rhombohedral Ti₈C₅ [R3̄m], neutral Ti self-interstitial, 26-atom cell, C-rich; DFT-PBE (remark: doubtful: it includes the strain energy of another functional's geometry); defect formation energy 7.1 eV